## BaAg₂TiS₄ (I222, #23)
r²SCAN+rVV10 results
compression modulus: 46 GPa

## LaCu₃Ti₄O₁₂ (Im3̄, #204)
r2SCAN meta-GGA results
compression modulus: 224 GPa

## LuY₄Co₄Al₃ (Pm, #6)
r2SCAN meta-GGA results
compression modulus: 72 GPa

## AcFe2Al9 (P6/mmm)
r2SCAN meta-GGA results
compression modulus: 91 GPa